(101)-oriented alpha-cristobalite SiO2 with 4.9 Q3 Si-OH surface sites per nm², gain peak (mostly the O-H stretch of hydrogen-bonded OH bonded to Si) in the infrared difference spectrum (after less before, reacting groups only, field normal to the surface, 20 cm-1 line width) of the step O-HfCl3* + MeOH → O-HfCl2(OMe)* + HCl (earlier: HfCl4 binds at O-H and loses Cl as HCl), 1.6 nm² cell | r2SCAN+rVV10 (remark: such values missed their lab check in r2SCAN+rVV10; the product may have lower forms) | harmonic vibrational wavenumber ν̃: 3420 1/cm
Si0.5Ge0.5(100)-(2×1):H with one H per dimer atom, F atom (bonded to Si of the surface; F-surface Si 1.65 Å) of reacted ClF3 (split into Cl (on Si) and 3 × F (on Si)), coverage 0.82 per nm² | r2SCAN ΔSCF on r2SCAN+rVV10 geometries (remark: not checked against measurements; one random arrangement of the alloy; other products may be lower) | F 1s BE shift from the 3-atom average of F bonded to Cl in gas-phase ClF3: -2.83 eV | F 1s initial-state CLS relative to the F bonded to Cl in the free ClF3 molecule, mean of 3 such atoms: -0.84 eV | final-state component of the F 1s core-level shift (CLS) vs. F bonded to Cl in gas-phase ClF3, mean of 3 such atoms: -1.99 eV
H2O2(ads) → OOH(ads) + H(ads) on MeCp-covered Rh(111) (1.9 MeCp/nm²), 1.57 nm² cell | optB88-vdW//rev-vdW-DF2 (remark: not checked against measurements; an adsorbed state may be short-lived) | ΔE of reaction with adsorbates at infinite separation: -0.33 eV
pristine InP(110) surface, reaction H2S → SH* + H* (dissociative adsorption), 1.47 nm² cell | transition-state theory on RPBE//r2SCAN+rVV10 (remark: r2SCAN+rVV10 missed its lab check on barriers) | log10 of the reaction rate per free site in s⁻¹ from the gas at 1 Torr and 100 °C: -3.7 | log10 of the reaction rate per free site in s⁻¹ from the gas at 1 Torr and 200 °C: -2.4 | log10 of the reaction rate per free site in s⁻¹ from the gas at 1 Torr and 300 °C: -1.6 | log10 of the reaction rate per free site in s⁻¹ from the gas at 1 Torr and 400 °C: -1.0 | lg(k/s⁻¹), adsorbed state → TS, at 100 °C: 3.3 | lg(k/s⁻¹), adsorbed state → TS, at 200 °C: 5.3